Relaxed structures from a DFT study of Al on Zr's site next to Ti on Hf's site in HfZrO4 (Pc); polar orthorhombic phase, Hf and Zr in alternate (001) planes

They can include metastable forms, forms that only their symmetry keeps from distorting, and reference structures, such as a clean host or a free molecule. Many lattices were held, and may come from another functional. Learned potentials proposed many of the starting structures, and made any amorphous part.

A supercell with the defect (1 Al, 23 Hf, 96 O, 1 Ti and 23 Zr atoms, charge -2, net moment 1 μB), relaxed in HSE06:
144
Lattice="-5.2731 -10.1022 5.0861 -5.25 5.0511 -10.1482 5.2808 -5.0511 -10.1641" pbc="T T T"
Al -0.332 -1.267 -17.616
O -1.423 -4.887 -16.472
O -1.485 0.119 -16.491
O -0.722 -2.191 -15.982
Hf -2.446 -6.252 -15.206
Hf 0.187 -3.82 -15.205
Hf -2.466 -1.185 -15.22
O -3.798 -5.201 -13.957
O -1.173 -4.871 -13.951
O -1.19 0.18 -13.985
O -3.811 -0.172 -13.935
O -4.524 -7.854 -13.477
O -1.903 -7.253 -13.438
O -4.542 -2.852 -13.417
O 0.702 -2.886 -13.383
O -1.907 -2.192 -13.444
Zr -2.78 -8.983 -12.668
Zr -5.396 -6.254 -12.68
Zr -0.142 -6.237 -12.686
Zr -2.769 -3.86 -12.673
Zr 2.488 -3.871 -12.678
Zr -0.143 -1.174 -12.72
Zr -2.78 1.199 -12.675
O -4.282 -10.25 -11.714
O -1.447 -9.977 -11.361
O -4.041 -5.235 -11.397
O 1.214 -5.23 -11.396
O -1.419 -4.885 -11.398
O 3.852 -4.875 -11.394
O -4.045 -0.146 -11.355
O -1.405 0.183 -11.427
O -3.368 -7.935 -10.878
O -5.999 -7.297 -10.913
O -0.727 -7.274 -10.884
O 1.915 -2.852 -10.876
O -3.345 -2.829 -10.874
O -5.979 -2.207 -10.872
O -0.724 -2.191 -10.885
O -3.342 2.228 -10.879
Hf -5.083 -9.034 -10.253
Hf 0.186 -3.861 -10.151
Ti -2.323 -11.34 -10.059
Hf 0.173 -8.942 -10.136
Hf -2.45 -6.263 -10.149
Hf 2.873 -6.238 -10.094
Hf -5.068 -3.866 -10.141
Hf -2.446 -1.132 -10.123
Hf -5.049 1.272 -10.037
O -3.83 -10.304 -8.998
O -3.8 -5.221 -8.885
O 1.481 -5.213 -8.88
O -6.426 -4.892 -8.892
O -1.174 -4.885 -8.885
O -6.43 0.184 -8.859
O -1.14 0.163 -8.918
O -1.162 -9.925 -8.847
O 4.211 -4.993 -8.84
O -3.787 -0.071 -8.823
O -4.544 -7.935 -8.385
O 0.715 -7.908 -8.355
O -1.918 -7.247 -8.363
O 0.705 -2.867 -8.356
O -4.542 -2.84 -8.362
O -7.162 -2.188 -8.359
O -1.927 -2.182 -8.363
O -1.899 -12.304 -8.332
O -7.187 -7.228 -8.346
O 3.367 -7.234 -8.298
O -4.59 2.377 -8.285
Zr -2.797 -8.963 -7.679
Zr -0.139 -11.309 -7.591
Zr 2.491 -8.911 -7.597
Zr -5.383 -6.271 -7.621
Zr -0.151 -6.243 -7.604
Zr -8.05 -3.866 -7.615
Zr -2.777 -3.862 -7.606
Zr 2.508 -3.88 -7.605
Zr -5.407 -1.17 -7.57
Zr -0.156 -1.178 -7.628
Zr -2.828 1.343 -7.503
O -4.04 -10.288 -6.38
O -9.322 -5.225 -6.39
O -1.435 0.159 -6.352
O 1.2 -10.266 -6.326
O -1.422 -9.919 -6.328
O -4.042 -5.229 -6.329
O 1.181 -5.229 -6.321
O -6.662 -4.852 -6.331
O -1.43 -4.87 -6.325
O -4.08 -0.144 -6.29
O -8.633 -2.809 -5.882
O -0.718 -12.314 -5.804
O -3.337 -7.908 -5.834
O 1.894 -7.904 -5.8
O -5.955 -7.263 -5.835
O -0.714 -7.245 -5.801
O 1.903 -2.853 -5.812
O -3.36 -2.829 -5.822
O -5.979 -2.203 -5.785
O -0.729 -2.2 -5.81
O -3.341 2.206 -5.7
Hf -2.43 -11.291 -5.084
Hf -5.063 -8.929 -5.087
Hf 0.173 -8.923 -5.066
Hf -7.678 -6.207 -5.085
Hf -2.452 -6.244 -5.067
Hf -5.067 -3.878 -5.052
Hf 0.167 -3.864 -5.072
Hf -2.465 -1.159 -5.077
Hf 0.202 -14.02 -5.035
O -8.875 -5.019 -3.998
O -3.801 -10.279 -3.838
O -1.183 -9.941 -3.805
O -3.77 -5.208 -3.799
O -6.356 -4.897 -3.777
O -1.169 -4.874 -3.797
O -3.818 -0.181 -3.785
O -1.189 0.178 -3.815
O -1.921 -12.316 -3.302
O -4.528 -7.909 -3.315
O -7.165 -7.23 -3.323
O -1.905 -7.243 -3.283
O -4.539 -2.855 -3.264
O 0.711 -2.854 -3.292
O -1.924 -2.189 -3.298
Zr -2.777 -8.92 -2.544
Zr -5.415 -6.259 -2.496
Zr -0.145 -6.215 -2.502
Zr -2.773 -3.852 -2.503
Zr -0.159 -1.18 -2.546
O -4.051 -10.281 -1.284
O -1.422 -9.926 -1.252
O -4.07 -5.223 -1.237
O -1.435 -4.885 -1.239
O -3.356 -7.891 -0.754
O -6.002 -7.341 -0.803
O -0.738 -2.217 -0.761
O -3.353 -2.85 -0.685
Hf -2.444 -11.293 0
Hf -5.091 -8.939 -0.014
Hf -2.453 -6.23 0.018
O -3.822 -10.282 1.234
O -3.815 -5.224 1.279
O -4.552 -7.908 1.743
